Computed values

TlCuCoCl5 [P1, triclinic] by r2SCAN+U+rVV10 → distance to the next valence band of its spin 0.02 eV
RbIn2PuI6 [R3, rhombohedral] by r2SCAN+rVV10 → distance to the next valence band of its spin 0.18 eV
Cr2TiO4 [I4_1/amd, tetragonal] by r2SCAN+U → distance to the next valence band of its spin 0.21 eV
K2WCl4F2 [C2/m, monoclinic] by r2SCAN+U+rVV10 → distance to the next valence band of its spin 0.56 eV
AcFe3(BO3)4 [R32, rhombohedral] by r2SCAN+U → distance to the next valence band of its spin 0.28 eV
CsSrPdF6 [Imma, orthorhombic] by r²SCAN → distance to the next valence band of its spin 0.71 eV
Mn2FeF6 [P4_2/mnm, tetragonal] by r2SCAN+U → distance to the next valence band of its spin 0.78 eV
Ra2CuPoO6 [I4/mmm] by r²SCAN → distance to the next valence band of its spin 0.16 eV
Sr2HgNpO6 [C2/m, monoclinic] by r²SCAN → distance to the next valence band of its spin 0.07 eV
Li2CuInF8 [Cmmm, orthorhombic] by r²SCAN → distance to the next valence band of its spin 0.00 eV
AgRuH2Cl8 [P-1, triclinic] by r2SCAN+rVV10 → distance to the next valence band of its spin 0.01 eV
TiVMoO6 [P42nm] by r2SCAN+U → distance to the next valence band of its spin 0.36 eV